First-principles data

formula  symmetry  system  theory  remark  result
antiperovskite MnFe3N  -  -3% uniaxial strain along [110], other dimensions held  PET-OMat-S (machine-learned potential)  -  energy relative to the unstrained structure 7.530 meV per atom; axial stress under uniaxial loading (tensile positive) -7.567 GPa
double perovskite Ba2YNbO6  -  +1.5% biaxial strain in the (110) plane  r2SCAN meta-GGA  -  energy relative to the unstrained structure 5.715 meV per atom; average in-plane stress (tensile positive) 3.915 GPa
Al4P2AsSb  Cm, no. 8  +3% uniaxial strain along [010], other dimensions held  PET-OMAD-S (machine-learned potential)  -  energy relative to the unstrained structure 7.078 meV per atom; axial stress under uniaxial loading (tensile positive) 3.277 GPa
Ba2PbHf3O9  P4/mmm, no. 123  -1.5% biaxial strain in the (110) plane  DFT (PBE)  -  energy relative to the unstrained structure 7.116 meV per atom; average in-plane stress (tensile positive) -5.099 GPa
GaAl3Sb2As2  Pm, no. 6  -1% uniaxial strain along [010]  r2SCAN meta-GGA  -  energy relative to the unstrained structure 0.811 meV per atom; axial stress under uniaxial loading (tensile positive) -1.023 GPa
MnP-type FeP  -  +2% biaxial strain in the (010) plane  SevenNet-l3i5 (machine-learned potential)  -  energy relative to the unstrained structure 6.313 meV per atom; average in-plane stress (tensile positive) 4.718 GPa
W4SSe7  Cm  +3% uniaxial strain along [100]  PBE+D3(BJ)  -  energy relative to the unstrained structure 2.718 meV per atom; axial stress under uniaxial loading (tensile positive) 1.414 GPa
GeSc2S2Te2  -  sheet, +1% biaxial strain in its plane  DFT (PBEsol)  -  energy relative to the unstrained structure 1.545 meV per atom; average in-plane stress (tensile positive) 1.559 N/m
Cr2O3  R-3c, no. 167  +2.25% uniaxial strain along [11-20], other dimensions held  CHGNet 0.3.0 (machine-learned potential)  -  energy relative to the unstrained structure 3.886 meV per atom; axial stress under uniaxial loading (tensile positive) 5.176 GPa
PtPdSn8  C222, no. 21  +2% uniaxial strain along [100], other dimensions held  PET-OMat-S (machine-learned potential)  -  energy relative to the unstrained structure 2.538 meV per atom; axial stress under uniaxial loading (tensile positive) 1.533 GPa
Be3La2P4  P-6m2, no. 187  -0.75% biaxial strain in the (0001) plane  DFT (PBE)  -  energy relative to the unstrained structure 1.370 meV per atom; average in-plane stress (tensile positive) -1.246 GPa
β-quartz SiO2  -  -0.75% biaxial strain in the (10-10) plane  Tersoff (force field)  -  energy relative to the unstrained structure 0.757 meV per atom; average in-plane stress (tensile positive) -1.132 GPa
L12 Pt3Ag  Pm-3m  +1.5% biaxial strain in the (110) plane  PET-OMat-S (machine-learned potential)  -  energy relative to the unstrained structure 6.399 meV per atom; average in-plane stress (tensile positive) 4.269 GPa
stannite-type Cu2ZnSnSe4  -  -3% uniaxial strain along [001]  DFT-LDA  -  energy relative to the unstrained structure 2.957 meV per atom; axial stress under uniaxial loading (tensile positive) -1.365 GPa
BaSb2O6  P-31m, no. 162  +1.2% biaxial strain in the (0001) plane  r2SCAN meta-GGA  -  energy relative to the unstrained structure 3.792 meV per atom; average in-plane stress (tensile positive) 3.159 GPa
BiYO2Te  I4mm, no. 107  +0.8% uniaxial strain along [100]  PBE+D3(BJ)  -  energy relative to the unstrained structure 0.486 meV per atom; axial stress under uniaxial loading (tensile positive) 1.101 GPa
ordered Si0.5Ge0.5  Pmma, no. 51  -3% biaxial strain in the (100) plane  DFT (PBE)  -  energy relative to the unstrained structure 22.59 meV per atom; average in-plane stress (tensile positive) -5.542 GPa
CaCd2As2  P-3m1  -0.5% biaxial strain in the (0001) plane  DFT (PBE)  -  energy relative to the unstrained structure 0.575 meV per atom; average in-plane stress (tensile positive) -0.585 GPa
normal spinel MgGa2O4  -  +2% biaxial strain in the (001) plane  PET-OMAD-S (machine-learned potential)  -  energy relative to the unstrained structure 4.814 meV per atom; average in-plane stress (tensile positive) 3.523 GPa
ordered Mg0.75Zn0.25O  Imm2, no. 44  -1% uniaxial strain along [100]  rigid-ion Morse (force field)  -  energy relative to the unstrained structure 0.182 meV per atom; axial stress under uniaxial loading (tensile positive) -0.542 GPa
LaYAl2O6  R32, no. 155  -0.5% uniaxial strain along [0001]  DFT (PBE)  -  energy relative to the unstrained structure 0.300 meV per atom; axial stress under uniaxial loading (tensile positive) -1.651 GPa
ordered RuGe0.75Si0.25  R3, no. 146  +2% biaxial strain in the (11-20) plane, other dimensions held  PET-MAD-S 1.6 (machine-learned potential)  -  energy relative to the unstrained structure 12.47 meV per atom; average in-plane stress (tensile positive) 6.837 GPa
Sc2SeTe2  -  sheet, -1.2% uniaxial strain in its plane, at right angles to a shortest lattice vector  MACE-MPA-0 (machine-learned potential)  -  energy relative to the unstrained structure 0.882 meV per atom; σ_2D (uniaxial, tensile positive) -0.833 N/m
CuPt-ordered Ga0.5Al0.5As  -  -1.5% uniaxial strain along [0001]  MACE-MPA-0 (machine-learned potential)  -  energy relative to the unstrained structure 1.980 meV per atom; axial stress under uniaxial loading (tensile positive) -1.793 GPa
Mo2SSe3  P2/m  +4.5% shear strain between [010] and [001]  MACE-MPA-0+D3(BJ) (machine-learned potential)  -  energy relative to the unstrained structure 1.307 meV per atom; shear stress σ_s 0.426 GPa
CdHgS2  P3m1  +1.6% biaxial strain in the (10-10) plane  PET-MAD-S 1.6 (machine-learned potential)  -  energy relative to the unstrained structure 2.937 meV per atom; average in-plane stress (tensile positive) 1.150 GPa
Zr2GeSiO8  I-4, no. 82  +0.8% uniaxial strain along [100]  PET-OMat-S (machine-learned potential)  -  energy relative to the unstrained structure 0.554 meV per atom; axial stress under uniaxial loading (tensile positive) 2.174 GPa
CuGaSeTe  Cc, no. 9  -1% biaxial strain in the (100) plane  PET-OMAD-S (machine-learned potential)  -  energy relative to the unstrained structure 1.707 meV per atom; average in-plane stress (tensile positive) -1.168 GPa
Sn4CuAu3  P-3m1, no. 164  -2% biaxial strain in the (0001) plane  PW91  doubtful: it includes the strain energy of another functional's geometry  energy relative to the unstrained structure 9.489 meV per atom
GaInPSb  R3m, no. 160  -1.6% uniaxial strain along [0001]  LAK  -  energy relative to the unstrained structure 2.654 meV per atom; axial stress under uniaxial loading (tensile positive) -1.848 GPa
YIn3N4  Cmmm, no. 65  +1.5% biaxial strain in the (100) plane, other dimensions held  MACE-MPA-0 (machine-learned potential)  -  energy relative to the unstrained structure 6.757 meV per atom; average in-plane stress (tensile positive) 5.206 GPa
PbSnS2  R-3m, no. 166  +1.5% biaxial strain in the (11-20) plane, other dimensions held  PET-OMat-S (machine-learned potential)  -  energy relative to the unstrained structure 4.466 meV per atom; average in-plane stress (tensile positive) 1.745 GPa